r2SCAN gives Sn-119 Moessbauer spectrometry of Nb-Zn-Sn compound Nb5ZnSn3 (#193) an isomer shift at Sn nuclei (CaSnO3 or SnO2 standard) of 1.55 mm/s, a quadrupole splitting (QS) at the Sn site of -0.74 mm/s, a Vzz(Sn) of 8.04 ×10²¹ V/m² and an asymmetry parameter of the electric field gradient at Sn of 0.81.
r2SCAN+rVV10 predicts that Sn-119 Moessbauer spectrometry of yttrium tin sulfide (Y4SnS2) (#63) has an isomer shift at Sn nuclei (CaSnO3 or SnO2 standard) of 1.80 mm/s, a quadrupole splitting (QS) at the Sn site of 1.10 mm/s, a Vzz(Sn) of -12.7 ×10²¹ V/m² and an asymmetry parameter of the electric field gradient at Sn of 0.50.
r2SCAN+rVV10 predicts that Sn-119 Moessbauer spectrometry of cesium indium tin bromide (Cs2InSn2Br7) (#139) has an isomer shift at Sn nuclei (CaSnO3 or SnO2 standard) of 4.06 mm/s, a quadrupole splitting (QS) at the Sn site of 0.05 mm/s, a Vzz(Sn) of -0.61 ×10²¹ V/m² and an asymmetry parameter of the electric field gradient at Sn of 0.00.
r2SCAN gives Sn-119 Moessbauer spectrometry of Sr-Ag-Sn compound SrAg3Sn (#8) an isomer shift at Sn nuclei (CaSnO3 or SnO2 standard) of 1.90 mm/s, a quadrupole splitting (QS) at the Sn site of -0.60 mm/s, a Vzz(Sn) of 6.96 ×10²¹ V/m² and an asymmetry parameter of the electric field gradient at Sn of 0.43.
r2SCAN predicts that Sn-119 Moessbauer spectrometry of As2O8SnSr (#12) has an isomer shift at Sn nuclei (CaSnO3 or SnO2 standard) of -0.05 mm/s, a quadrupole splitting (QS) at the Sn site of 0.51 mm/s, a Vzz(Sn) of -6.08 ×10²¹ V/m² and an asymmetry parameter of the electric field gradient at Sn of 0.19.
r2SCAN gives Sn-119 Moessbauer spectrometry of Pd-Pt-Sn compound Pd3Pt2Sn2 (#12) an isomer shift at Sn nuclei (CaSnO3 or SnO2 standard) of 1.40 mm/s, a quadrupole splitting (QS) at the Sn site of -0.63 mm/s, a Vzz(Sn) of 7.58 ×10²¹ V/m² and an asymmetry parameter of the electric field gradient at Sn of 0.09.
r2SCAN predicts that Sn-119 Moessbauer spectrometry of Ca-Pd-Sn compound Ca2Pd5Sn (#107) has an isomer shift at Sn nuclei (CaSnO3 or SnO2 standard) of 1.56 mm/s, a quadrupole splitting (QS) at the Sn site of -0.55 mm/s, a Vzz(Sn) of 6.61 ×10²¹ V/m² and an asymmetry parameter of the electric field gradient at Sn of 0.00.
r2SCAN predicts that the 119Sn Mössbauer spectrum of LaIr2SnSb (P4/nmm) has an isomer shift at Sn nuclei (CaSnO3 or SnO2 standard) of 1.50 mm/s, a quadrupole splitting (QS) at the Sn site of 0.54 mm/s, a Vzz(Sn) of -6.55 ×10²¹ V/m² and an asymmetry parameter of the electric field gradient at Sn of 0.00.